Task: estimate the PET-OMAD-S (machine-learned potential) result for GaBN2 [P-4m2] (remark: doubtful: the cell and its end members may not have kept one structure).
Answer: energy of mixing from GaN and BN in the F-43m structure 331.5 meV/atom